DFT results

With PBEsol ΔSCF on HSE06 geometries, we obtain for a Zr atom (bonded to 6 O at 2.01 to 2.29 Å; 2.2 Å from the defect's centre; 3.7 Å into the orthorhombic Hf0.5Zr0.5O2 from the interface) at an O vacancy (charge +1; spin moment 1 μB; 3.0 Å into the orthorhombic Hf0.5Zr0.5O2 from the interface) in a stack of amorphous SiO2 with an orthorhombic Hf0.5Zr0.5O2(100) overlayer (remark: atoms' shifts narrowly missed their lab check; one small model of the interface; the alloy is an ordered stand-in; includes a move of the unpaired electrons, which photoemission may not show) a final-state (screening) part of the Zr 3d shift (relative to the same atom without the defect) of -0.61 eV.